{"formula": "magnesium indium nitride (MgIn2N2)", "sg": "R-3m, no. 166", "case": "temperature: 300, grain: 20", "xc": "Boltzmann equation in r²SCAN+rVV10", "average lattice thermal conductivity at 300 K from the Boltzmann transport equation with r2SCAN [W m⁻¹ K⁻¹]": 10.96, "smallest principal value of the lattice thermal conductivity tensor at 300 K from the Boltzmann transport equation with r²SCAN [W m⁻¹ K⁻¹]": 10.54, "κ_L anisotropy (max/min) at 300 K from the r²SCAN phonon BTE": 1.06, "⟨Γ/ω⟩ (phonon BTE, r2SCAN, 300 K) [%]": 2.50, "coherence fraction κ_C/(κ_P + κ_C) at 300 K from r2SCAN BTE calculations [%]": 1.00, "r²SCAN+rVV10 κ_l,avg at T = 300 K and grain size d = 20 nm [W m⁻¹ K⁻¹]": 3.99}